Computed values

Formula, Space group, Case, Functional, Computed LDA band gap [eV]
Li2AuCl3, R-3m, compare: mixture, DFT-LDA, 2.99